Calculated properties

SiO2 film on the Si(001) substrate, Si atom (bonded to 1 H at 1.50 Å, 1 O at 1.73 Å and 3 Si at 2.35 to 2.53 Å; bonded to the added H; 0.6 Å into the Si from the interface) at a regular Si-Si bond with added H (charge -1; 0.3 Å into the amorphous SiO2 from the interface) in a stack
functional: HSE
remark: one small model of the interface; the passivant doesn't stay bonded at the defect
q_Si (IAO, ground state): 0.49 e

monoclinic HfO2(001) on amorphous SiO2, Si atom (bonded to 3 O at 1.62 to 1.68 Å and 1 Si at 2.60 Å; 1.4 Å from the defect's centre; 3.2 Å into the amorphous SiO2 from the interface) at an O vacancy (charge 0; 3.4 Å into the amorphous SiO2 from the interface) in a stack
functional: HSE
remark: one small model of the interface
q_Si (IAO, ground state): 1.40 e